Simulation summary

[LAK on r²SCAN geometries] a-Ga-Zn-O (cation ratio Ga:Zn = 2:1), O atom (bonded to 2 Ga and 1 Zn; 3.13 Å from the defect) at interstitial H (charge -1; as a hydroxyl; nearest metals Ga at 2.3 Å, Zn at 2.5 Å, Ga at 2.7 Å, Zn at 2.8 Å and Ga at 2.9 Å) (remark: such values missed their lab check; a learned potential made the glass; metals trap two of the electrons): nuclear quadrupole coupling constant C_Q of ¹⁷O = 5.54 MHz
[DFT (r2SCAN)] In-Ga-Zn oxide (amorphous, 5:1:3 metal atomic ratio), O atom (bonded to 1 In, 1 Ga and 1 Zn at 1.79 to 2.20 Å), quenched sample no. 5, free of defects (remark: such values missed their lab check; a learned potential made the glass): nuclear quadrupole coupling constant C_Q of ¹⁷O = -4.99 MHz, quadrupolar asymmetry = 0.85
[DFT (r2SCAN)] a-Ga-Zn-O (cation ratio Ga:Zn = 1:2), O atom (bonded to 2 Ga and 2 Zn at 1.88 to 2.11 Å), quenched sample no. 4, free of defects (remark: such values missed their lab check; a learned potential made the glass): nuclear quadrupole coupling constant C_Q of ¹⁷O = -3.27 MHz, quadrupolar asymmetry = 0.54
[LAK on r²SCAN geometries] In-Ga-Zn oxide (amorphous, 1:3:2 metal atomic ratio), O atom (bonded to 2 Ga and 1 Zn; 3.38 Å from the defect) at an O vacancy holding two H (charge 0; as two H on metals; the missing O was bonded to 2 Ga and 2 Zn; nearest metals Zn at 1.9 Å, Ga at 2.0 Å, Ga at 2.1 Å, Zn at 2.4 Å and Zn at 3.4 Å) (remark: such values missed their lab check; a learned potential made the glass): nuclear quadrupole coupling constant C_Q of ¹⁷O = 3.61 MHz
[DFT (r2SCAN)] amorphous Ga2O3, O atom (neighbours Ga at 1.90 Å (which has 4 O), Ga at 1.94 Å (4 O), Ga at 1.98 Å (5 O); 1.47 Å from the defect) at an O vacancy (charge +2; the missing O was bonded to 4 Ga; nearest metals Ga at 2.1 Å, Ga at 2.1 Å, Ga at 2.3 Å, Ga at 2.4 Å and Ga at 3.1 Å) (remark: such values missed their lab check; a learned potential made the glass): nuclear quadrupole coupling constant C_Q of ¹⁷O = 5.73 MHz, quadrupolar asymmetry = 0.58
[DFT (r2SCAN)] a-In-Zn-O (cation ratio In:Zn = 1:1), O atom (bonded to 1 In and 2 Zn; 2.63 Å from the defect) at interstitial H (charge -1; as a hydroxyl; nearest metals Zn at 2.6 Å, Zn at 2.6 Å, In at 2.7 Å, In at 2.7 Å and Zn at 3.0 Å) (remark: such values missed their lab check; a learned potential made the glass; it may ionize in a larger cell; metals trap two of the electrons, and in HSE06 such forms are almost never as stable as charge +1; includes a lasting rearrangement of the glass): nuclear quadrupole coupling constant C_Q of ¹⁷O = 4.58 MHz, quadrupolar asymmetry = 0.78
[DFT (r2SCAN)] a-In-Zn-O (cation ratio In:Zn = 1:2), O atom (bonded to 2 In and 2 Zn; 3.23 Å from the defect) at an O vacancy holding two H (charge 0; as two H on metals; the missing O was bonded to 2 In and 2 Zn; nearest metals In at 2.1 Å, Zn at 2.2 Å, Zn at 2.4 Å, In at 2.8 Å and Zn at 3.0 Å) (remark: such values missed their lab check; a learned potential made the glass; includes a lasting rearrangement of the glass): nuclear quadrupole coupling constant C_Q of ¹⁷O = 2.02 MHz, quadrupolar asymmetry = 0.64
[DFT (r2SCAN)] In-Ga-Zn oxide (amorphous, 1:4:1 metal atomic ratio), O atom (bonded to 2 In, 1 Ga and 1 Zn; to 2 In and 1 Ga without the defect; 3.30 Å from the defect) at an O vacancy holding two H (charge +2; as one H on metal and a hydroxyl; the missing O was bonded to 2 Ga and 1 Zn; nearest metals Ga at 1.9 Å, Ga at 2.2 Å, Zn at 2.6 Å, Ga at 3.0 Å and Ga at 3.6 Å) (remark: such values missed their lab check; a learned potential made the glass): nuclear quadrupole coupling constant C_Q of ¹⁷O = 1.86 MHz, quadrupolar asymmetry = 0.86